Calculated properties

Al3Ni2 (#164), vacancy-assisted Mo migration, on Al's site, paired with a vacancy of Al by DFT-r2SCAN (remark: this method missed its lab check) -> extrinsic diffusion activation energy (fixed vacancy concentration) 0.74 eV
transition state of the gas-phase oxygen transfer Rh(C2H4)2(acac) + N2O → RhO(C2H4)2(acac) + N2, singlet path; acac: acetylacetonate by ωB97X-D3(BJ) (remark: spin-contaminated) -> breaking N–O bond length 1.59 angstrom, Mayer bond order of the scissile nitrogen–oxygen bond 0.64, forming Rh–O bond length 2.12 angstrom, Mayer bond index for the forming Rh-O bond 0.65
reaction Rh(acac)2* → Rh(acac)* + acac* on Al/Rh-terminated RhAl(110), acac: acetylacetonate by harmonic transition-state theory on r2SCAN+rVV10//rev-vdW-DF2 (remark: the same calculation in rev-vdW-DF2 missed its lab check on barriers; the barrier may be too low, as DFT didn't follow the whole path; the barrier may be far too high, as the path may not begin at the reactant's lowest pose) -> log10 of the forward rate constant in s⁻¹ at 200 °C 3.5, log10 of the forward rate constant in s⁻¹ at 300 °C 5.6, log10 of the forward rate constant in s⁻¹ at 400 °C 7.1, log10 of the reverse reaction rate per site in s⁻¹ at unit coverages and 300 °C 2.5
wurtzite cadmium sulfide, Ca_Cd, with the pure elements as reservoirs by rev-vdW-DF2 with HSE06 band edges (remark: not checked against measurements) -> defect formation energy with EF halfway between the VBM and CBM -2.48 eV, thermodynamically stable charge state at EF = E_VBM + Eg/2 0.00 e
germanium dangling bond with two Si back-bonds and one Ge back-bond near the SiO2/Si0.75Ge0.25(001) interface, Si0.75Ge0.25 relaxed, 1.4 Å into the Si0.75Ge0.25 from interface 1, total charge 0, reaction: Ge• + H2O → Ge-OH + H by r2SCAN+rVV10 + transition-state theory with a kT/h prefactor (remark: one path at one site in one model; the released atom ends up bonded, not free; more than one step, with one saddle converged; the products have a lower arrangement; not checked against measurements) -> log10(k_reverse [s⁻¹]) at 125 °C, incl. ZPE 3.5, log10(k_reverse [s⁻¹]) at 400 °C, incl. ZPE 7.5
V2AlC (vanadium aluminum carbide) (#194), interstitial Zn diffusion by PBEsol on r2SCAN geometries (remark: not checked against measurements) -> in-plane migration barrier, (001) plane 0.46 eV, upper bound on the barrier to 3D long-range migration, Em 7.05 eV, dissolution energy of Zn at the rate-limiting saddle point (reference: bulk zinc) 3.22 eV
a-Nb2O5, reaction Nb-O + H2 → Nb-H + H-O of one molecule with one Nb-O bond, at one 3.99 Å bond picked for a low transition state, with the attacked Nb bonded to 6 O, and the leaving O to 2 Nb at angles of 55° and 167° to the bond by rev-vdW-DF2 on r2SCAN+rVV10 geometries (remark: barely checked against measurements; a learned potential made the glass; other bonds change too; probably about 0.2 eV too low, to judge by coupled cluster on molecules; the search is unsure in glasses with a metal; reducing the cations instead may be far more favourable; the attacked bond doesn't fully break; counted from a lower form of the glass) -> transition-state energy relative to the gas-phase molecule and pristine glass 0.69 eV
protonolysis reaction AlH2(CH3)(g) + H2(g) → AlH3(g) + CH4(g) by ωB97M-V//ωB97X-D3(BJ) -> ratio of the Eckart tunneling-corrected to the uncorrected rate constant for the highest TS at 100 °C 5.3, ratio of the Eckart tunneling-corrected to the uncorrected rate constant for the highest TS at 200 °C 2.5, ratio of the Eckart tunneling-corrected to the uncorrected rate constant for the highest TS at 300 °C 1.8, ratio of the Eckart tunneling-corrected to the uncorrected rate constant for the highest TS at 400 °C 1.5
Tl-doped 4H-SiC (P6₃mc, 1.3×10²¹ cm⁻³, 2.78% of C sites substituted), periodic array of neutral dopants, site beside 4 Si (hexagonal), at the undoped r2SCAN lattice, site symmetry 3m, no spin-orbit coupling by TASK on r2SCAN geometries (remark: not checked against measurements; another form is close in energy, and other methods may prefer it; one dopant per cell can't show mixed charge states) -> number of mobile carriers per dopant in the bands of the host 0.00
InGaZnO4 (R3m) with W on 4% of the Zn sites (4.9×10²⁰ cm⁻³), crystal with Ga and Zn in separate layers, periodic array of neutral dopants, at the undoped r2SCAN lattice, site symmetry 3m, no spin-orbit coupling by DFT-r2SCAN (remark: not checked against measurements) -> percentage contribution of tungsten to the conduction band minimum (CBM) 0.3 %, conduction-band-edge spin splitting ΔEc (minority − majority) 0.014 eV
inward hopping of F atoms at the stepped (211) facet of Rh, 1.4 F atoms/nm², from its most stable site up to 2.15 Å deep to that 2.15 to 4.3 Å deep by rev-vdW-DF2 (remark: not checked against measurements; a host atom moved far off its site; the saddle leads to a state with a displaced host atom; not the effective barrier, as the route passes a lower minimum that would trap the atom) -> energy of the saddle point relative to the starting site, without zero-point energy 1.56 eV
3C-SiC (F-43m), C on Si's site next to interstitial H, 3C polytype, charge 0, spin 1/2, about C3v symmetry, nucleus: Si with 4 C at 1.87 to 1.95 Å, 3.06 Å from the atom with the most spin, mean of 6 alike by DD-PBE0 on HSE06 geometries -> ∫(ρ↑ − ρ↓) dV over the atom's Voronoi cell 0.017 electrons
polar orthorhombic HfO2 (space group 29) with a cation-site Ce fraction of 12.5%, (001) film at +2% biaxial strain, one quasi-random Hf28Ce4O64 cell, uniform polarization reversal with oxygen crossing the cation planes, through Pbcm by DFT (LDA) (remark: the same calculation in r2SCAN+rVV10 missed its lab check; real films switch at far lower fields) -> intrinsic Ec from the steepest slope of the path (forward) 15.5 MV/cm, intrinsic coercive field from the maximum slope of the switching path, backward 15.5 MV/cm
bare (111)-oriented iridium surface, ordered monolayer of the sulfonic acid C12H26O3S (R-SO3H → RSO3* + ½ H2, R = dodecyl), 5.24 molecules per nm², 1 per cell by r2SCAN+rVV10 on rev-vdW-DF2 geometries (remark: not checked against measurements; a thicker slab probably binds a little more strongly) -> grafting energy per molecule from the vapour onto the ungrafted surface (favourable when negative) -2.01 eV
amorphous In-Ga-Zn-O (In:Ga:Zn = 4:1:1), Zn atom (bonded to 4 O; 2.36 Å from the defect) at interstitial H (charge -1; as a hydroxyl; nearest metals Zn at 2.4 Å, In at 2.7 Å, In at 3.1 Å, Ga at 3.1 Å and Ga at 3.2 Å) by DFT-r2SCAN (remark: such values missed their lab check; a learned potential made the glass; it may ionize in a larger cell; metals trap two of the electrons, and in HSE06 such forms are almost never as stable as charge +1; includes a lasting rearrangement of the glass; the sign means little, as η is near 1) -> QCC C_Q for Zn-67 9.6 MHz, asymmetry parameter of the nuclear quadrupole interaction 0.97
the reactant complex of the gas-phase reaction Hf(MeCp)2(CH3)2 + SiF(OH)(OSiH3)2 → Hf(OSiF(OSiH3)2)(MeCp)(CH3)2 + MeCpH, singlet; second reactant: a molecular model of a silanol beside a fluoride; surface modeled: silica; MeCpH: 1-methylcyclopentadiene by ωB97X-D3(BJ) -> hydrogen–carbon distance for the bond that the reaction forms 2.41 angstrom, Mayer bond order of the H–C bond formed in the reaction 0.02
product complex of the gas-phase ligand exchange Rh(C2H4)2(acac) + SiH3N(CH3)2 → Rh(N(CH3)2)(C2H4)2 + SiH3OC(CH3)(CHC(CH3)(O)), singlet; acac: acetylacetonate by ωB97X-D3(BJ) -> silicon–oxygen distance for the bond that the reaction forms 1.84 angstrom, Mayer bond order of the Si–O bond formed in the reaction 1.25
reaction Al(Me-amd)(C2H5)2* → Al(C2H5)2* + Me-amd* on Al/Cu-terminated η2-CuAl(001) (axes b < c < a), Me-amd: N,N'-dimethylacetamidinate by harmonic transition-state theory on RPBE//rev-vdW-DF2 -> log10 of the forward rate constant in s⁻¹ at 200 °C 10.6, log10 of the forward rate constant in s⁻¹ at 300 °C 11.1, log10 of the forward rate constant in s⁻¹ at 400 °C 11.5, log10 of the reverse reaction rate per site in s⁻¹ at unit coverages and 300 °C 3.9, base-10 logarithm of the reactive sticking coefficient at 300 °C -11.9
GaCl2(H2O)–OGa(OH)2(H2O) + H3O⁺(aq) (Ga–O acid hydrolysis, Ga2O3 cluster model), 3 further explicit waters, etchant at 1 mol/L, hydrolysis by ωB97M-V/SMD//B3LYP-D4 (remark: this method missed its lab check; the metal has fewer neighbors than in many solids, so may react far more easily than its film; the metal may hold too few waters; ωB97M-V's barriers on metals are below measured ones; forms with a further bridge, which can be much lower, were left out) -> ΔG‡ component at 25 °C from the electronic energy in vacuum 137.2 kJ mol⁻¹, continuum solvation correction ΔΔG_solv to the free-energy barrier at 25 °C -107.8 kJ mol⁻¹, ZPE contribution to ΔG‡ at 25 °C -3.7 kJ mol⁻¹, thermal enthalpy part of the Gibbs energy barrier at 25 °C -2.7 kJ mol⁻¹, -TΔS term in the Gibbs free energy barrier at 25 °C 4.3 kJ mol⁻¹
bixbyite (Ia-3) In2O3 with a hydroxylated (111) face carrying bridging OH at an areal density of 3.4 nm⁻², reacted HBr (split into Br (on In) and H (on O)), coverage 0.56 per nm² by r2SCAN on r2SCAN+rVV10 geometries (remark: other products may be lower) -> adsorbate-induced vacuum level shift relative to the adsorbate-free surface 0.37 eV
AbbA–CaaC–AccA–CaaC-stacked 4L GaS, sites lettered from the bottom, anions in capitals by rev-vdW-DF2 with spin-orbit coupling (remark: not checked against measurements) -> ⟨φ⟩_2 − ⟨φ⟩_1 (layer averages of the electrostatic potential at the atoms, numbered from the lowest layer) 23.3 mV, ⟨φ⟩_3 − ⟨φ⟩_2 (layer averages of the electrostatic potential at the atoms, numbered from the lowest layer) -0.4 mV, ⟨φ⟩_4 − ⟨φ⟩_3 (layer averages of the electrostatic potential at the atoms, numbered from the lowest layer) -7.9 mV
ferroelectric orthorhombic hafnium oxide, nearest-neighbor Y_Hf–Ta_Hf pair, in its lowest form at each charge by DD-r2SCAN (remark: the supercell may bias an open shell's anisotropy; not checked against measurements) -> ∂E^f/∂ε_biax, (001) plane, tensile ε > 0, q = -1, EF = VBM -107 meV/%, strain coefficient of the formation energy for uniaxial stress along [100], tension positive, charge state q = -1, EF = VBM 2 meV/%
Si (silicon) (#227), Si-site Mo at a full 60° dislocation, Burgers vector 1/2⟨110⟩, line along ⟨110⟩, glide plane (111), core structure: glide set, with a 5/7 ring and its core atoms paired along the line, one defect per 15.4 Å of line by DFT-r2SCAN (remark: not checked against measurements) -> charge transition level ε(+1/0) at the dislocation core, relative to the bulk VBM 0.30 eV
TiSi2 (titanium disilicide) (#63), iodine trapped by the silicon vacancy, the lowest of the inequivalent Si sites, I next to 4 Ti and 8 Si by RPBE on rescaled r2SCAN geometries (remark: not checked against measurements; the lowest interstitial has a host atom off its site, which may take a high barrier to reach; the small cell strains the interstitial, raising its energy; includes the vacancy's move to another kind of site) -> interstitial I–vacancy binding energy without zero-point correction (positive = attractive) 4.88 eV, trapping energy of interstitial iodine at the vacancy (positive if trapping is favourable, including r2SCAN zero-point energy) 4.88 eV
periclase (magnesium oxide), B_O, neutral, 3 unpaired electrons by HSE06 (partly with r2SCAN force constants) + T-matrix and Boltzmann transport (remark: the same calculation in r2SCAN missed its lab check; leaves out scattering by the defect's spin or reorientation) -> defect density required to reduce the lattice thermal conductivity by 10% at 300 K 6.2e+19 cm⁻³
protonolysis reaction Si(OCH3)4(g) + HCOOH(g) → Si(OCH3)3(OCHO)(g) + CH3OH(g) by PBE0-D3(BJ)//ωB97X-D3(BJ) -> ΔrH(298 K) 15.8 kJ mol⁻¹
TiSi (titanium monosilicide) (#62), (110) face, FeB-type structure, axes b < c < a, 15.9 Å slab, relaxed in the 1×1 cell, cut between atomic planes 0.47 Å apart, with Ti outermost on both sides, for the Si atom 0.06 Å below the outermost atom by DFT-r2SCAN -> outward displacement from the ideal bulk position 0.08 angstrom, displacement parallel to the surface from the ideal bulk site 0.18 angstrom, partial charge from Bader analysis -1.13 e, minimum Si-Si distance 2.372 angstrom
amorphous SiO2 slab bearing 4.1 OH per square nanometer of surface, band of the O-H stretch of hydrogen-bonded OH bonded to Si (the higher in wavenumber of 2 such; one mode per cell) at the reacting site before the step O-H* + SiMe3(NC4H8) → O-SiMe2(NC4H8)* + CH4, 1.5 nm² cell by DFT-PBEsol (remark: not checked against measurements; one small patch, and a learned potential made the glass; rough, from few k-points) -> infrared band strength per cell, summed over the two in-plane axes 430 km/mol
the reactant complex of the gas-phase silylation ScBr3 + Si2Cl6 → Sc(SiCl3)Br2 + SiBrCl3, singlet by ωB97M-V//ωB97X-D3(BJ) (remark: not checked against measurements) -> ΔH_298 with respect to the isolated reactants -57.8 kJ mol⁻¹
gas-phase dissociation ScCl3(thf) → ScCl3 + THF, thf: tetrahydrofuran by PBE0-D3(BJ)//ωB97X-D3(BJ) (remark: not checked against measurements) -> bond dissociation energy at 0 K 1.62 eV
product adduct of the vapor-phase abstraction step Zn(C2H5)2 + NH2 → Zn(C2H4)(C2H5) + NH3, doublet by r2SCAN-D4//ωB97X-D3(BJ) (remark: not checked against measurements) -> ΔH_298 with respect to the isolated reactants -104.9 kJ mol⁻¹
amorphous In-Ga-Zn oxide (In:Ga:Zn = 2:3:1), Zn atom (bonded to 4 O; 3.00 Å from the defect) at an O vacancy holding one H (charge -1; as H on metal; the missing O was bonded to 1 In and 2 Ga; nearest metals Ga at 1.7 Å, In at 1.8 Å, Ga at 2.1 Å, Ga at 3.0 Å and Ga at 3.5 Å) by HSE06 on r2SCAN geometries (remark: such values missed their lab check; a learned potential made the glass; the structure isn't a minimum in HSE06; metals trap two of the electrons, and in HSE06 such forms are almost never as stable as charge +1; includes a lasting rearrangement of the glass) -> QCC C_Q for Zn-67 23.8 MHz